DFT results

Fe3Ge (Pm-3m), (111) surface, 6.2 Å film
functional: PBEsol
net moment: 1.7 μB per atom

Hg5Se4Te (I-4m2, No. 119)
functional: PBEsol
lattice constant a: 4.414 Å
lattice constant c: 30.90 Å
density: 7.981 g/cm³
mean distance to the nearest neighbour: 2.682 Å
shortest distance between two atoms: 2.667 Å

ZrTiO4 (I-4m2)
functional: LDA+U
volume: 13 Å³ per atom

zirconium vanadium silicide (ZrVSi4) (F222, No. 22)
functional: AM05
calculated band gap: 0.0 eV

Ge2InSbTe5 (P3m1), As substituting for Te (site 3 of 5), 1 in 20
functional: r2SCAN+rVV10
lattice constant a: 4.192 Å
lattice constant c: 17.36 Å
mean distance from the doped site to its 6 nearest neighbours: 2.967 Å
change in volume per atom: -1.192 %

Sn-Cu compound SnCu, (10-10) thin film, ≈11 Å thick, Sn → Bi substitution at the outermost Sn sites
functional: PBE
remark: doubtful
density of states within about 0.2 eV of the Fermi level: 0.405 states/eV per atom

GeMgO4Sn2, ultrathin sheet
functional: LDA
remark: doubtful
ionization potential: 5.5 eV

Ru-Ni compound RuNi, (101) thin film, thickness ≈ 8 Å, indexed as {111} in the underlying cubic cell, Ag substituted for the outermost Ni
functional: LDA (VWN)
density of states within about 0.2 eV of the Fermi level: 1.363 states/eV per atom

lead nickel tin sulfide (PbNi3SnS2) (R-3m, No. 166), Ga dopant on a Pb site (GaPb), 1 in every 4 substituted
functional: r²SCAN
remark: doubtful: it includes the strain energy of another functional's geometry
substitution energy: -0.1 eV

zinc-blende indium(III) arsenide, Pb dopant on an In site (PbIn), 25% Pb doping
functional: rev-vdW-DF2
calculated gap between filled and empty levels: 0.000 eV

beryllium cadmium zinc telluride (Be3Cd2Zn2Te7) (R3m, No. 160), As dopant on a Te site (AsTe) (site 1 of 7), 14.3% As doping
functional: PBEsol
remark: doubtful
calculated widest gap near the Fermi level: 0.836 eV

aluminium sulphide (R-3c, No. 167)
functional: r2SCAN0
calculated widest gap near the Fermi level: 4.436 eV
calculated gap between filled and empty levels: 4.436 eV
observed: Al2S3 (wurtzite): band gap = 4.1 eV (298 K)

AgBr5ClInRb2 (I4mm, No. 107)
functional: PET-MAD-S 1.6 (machine-learned potential)
remark: doubtful: the cell and its end members may not have kept one structure
energy of mixing from Rb2AgInBr6 and Rb2AgInCl6 in the Fm-3m structure: 2.375 meV/atom

NiSb2Te4 (R-3m, No. 166), ultrathin sheet, thickness 1 layer
functional: rev-vdW-DF2
mean distance to the nearest neighbour: 2.854 Å
height between the outermost atoms: 10.58 Å
lattice constant a: 4.079 Å

S2Se2SnTa (Pm, No. 6), Cl dopant on a S site (ClS) (next to 2 Sn and 1 Ta), 1 in every 8 substituted
functional: r2SCAN+D3(BJ)
density of states within about 0.4 eV of the Fermi level: 0.295 states/eV per atom

brucite-type FeH2O2, ultrathin sheet, 5 layers thick
functional: HSE03
largest spin moment on one atom: 3.692 μB

InGaSSe (R3m), sheet, 1 layer
functional: rev-vdW-DF2
remark: doubtful
electron affinity: 4.3 eV

rock-salt scandium mononitride (Fm-3m, No. 225)
functional: HSE06
calculated band gap: 0.9 eV
observed: band gap = 0.9 eV

cadmium tin oxide (CdSn3O4) (Amm2, No. 38), ultrathin sheet, 2 layers thick
functional: LDA
calculated band gap: 0.3 eV

Ti3MoN2 (Imm2), neutral Ti interstitial, under -3% of biaxial strain in the (001) plane ({001} on the underlying tetragonal axes), 30-atom cell
functional: PBE
largest shift of a host atom: 1.182 Å

iron nickel boride (FeNiB2) (Pmn21, No. 31), neutral B vacancy defect (VB) (next to 2 B, 3 Fe and 4 Ni), pure-element reservoirs, 32-atom supercell
functional: PBE
defect formation energy: 0.9 eV

cotunnite (lead dichloride), (100) surface plane, thickness t = 11.3 Å
functional: optB86b-vdW
ionization potential: 5.9 eV

Pb3S2Se (P-3m1, No. 164)
functional: PBEsol
energy of formation: -0.6 eV per atom

Al2TeSe, sheet
functional: HSEsol
remark: doubtful
electron affinity: 3.6 eV